Calculated properties

Within HSE06+D3, C30H18 in C2/c (at 2 GPa) is found to have a longest H–X distance (X = first-shell neighbor) of 1.083 angstrom and a change in cell volume of -11.43 %.

Within r2SCAN+D3(BJ), C₁₄H₁₆N₂O₆ in P1̄ (at a pressure of 2 GPa) is found to have a longest H–X distance (X = first-shell neighbor) of 1.097 angstrom and a change in cell volume of -9.474 %.

Within HSE06+D3, C16H12N8Se2 in P-1 is found to have a longest H–X distance (X = first-shell neighbor) of 1.085 angstrom.

Within r2SCAN+D3(BJ), C₅H₁₃O₃P in P2₁/c (at a pressure of 1 GPa) is found to have a longest H–X distance (X = first-shell neighbor) of 1.093 angstrom and a change in cell volume of -6.136 %.

Within r2SCAN+D3(BJ), C₂H₆Br₅SeTa in Cmc2₁ ((100) plane strained biaxially by +1.6%) is found to have a longest H–X distance (X = first-shell neighbor) of 1.088 angstrom and a strain perpendicular to the (100) plane of -0.578 %.

Within r2SCAN+D3(BJ), C8H28F6N2O4V2 in P-1 (at 0.5 GPa) is found to have a longest H–X distance (X = first-shell neighbor) of 1.087 angstrom and a change in cell volume of -2.584 %.

Within r2SCAN, CsH₅P₂O₈ in P1̄ ((100) plane strained biaxially by +3%) is found to have a longest H–X distance (X = first-shell neighbor) of 1.058 angstrom.

Within r2SCAN+D3(BJ), C14H12O8S4 in P-1 (+2.4% uniaxial strain along [100]) is found to have a longest H–X distance (X = first-shell neighbor) of 1.090 angstrom and an average Poisson strain of -0.951 %.

C₁₈H₄F₄N₄S₄ in P1̄ (at a pressure of 1 GPa) was studied in HSE06+D3, where its longest H–X distance (X = first-shell neighbor) equals 1.082 angstrom and its change in cell volume equals -7.006 %.

Within HSE06+D3, C₇H₄Cl₂O in P2₁ ((001) plane strained biaxially by +1.5%) is found to have a longest H–X distance (X = first-shell neighbor) of 1.105 angstrom and a strain perpendicular to the (001) plane of -1.364 %.

C₉H₅N in P1̄ ((001) plane strained biaxially by +1.5%) was studied in r2SCAN+D3(BJ), where its longest H–X distance (X = first-shell neighbor) equals 1.085 angstrom and its strain perpendicular to the (001) plane equals -0.928 %.

C₇H₉N in Fdd2 (at a pressure of 0.5 GPa) was studied in HSE06+D3, where its longest H–X distance (X = first-shell neighbor) equals 1.093 angstrom and its change in cell volume equals -4.467 %.